Calculated properties

Compound	Space group	Case	Method	Remark	Surface energy [J/m²]
VReSi4	C2/m	(100) surface, 19.1 Å film	PBE	doubtful: it includes the strain energy of another functional's geometry	2.45
IrNiSi₂	Pmn2₁	(100) facet, 7.0 Å film	PBE	-	1.98
RuCoSi₂Sb₂	R3m	(112̄0) facet, 8.3 Å film	PBEsol	-	0.85
ordered Ga₀.₅Al₀.₅N	P3m1	(112̄0) facet, 6.2 Å film	PET-MAD-S 1.6 (machine-learned potential)	-	2.16